{"compound": "Ni(111)/wz-Al0.75Y0.25N(0001)/Ni(111) heterostructure under short-circuit conditions", "system": "8 cation planes, ordered, zigzag minority-cation chains, fcc Ni matched to film, abrupt, single domain, P-head interface", "method": "r2SCAN+rVV10", "remark": "not checked against measurements", "areal density of Y(film)–Ni(electrode) contacts [per nm²]": 18.8, "minimum distance between Y in the film and Ni in the electrode [Å]": 2.56, "mean interfacial bond length between film Y and electrode Ni [Å]": 3.24}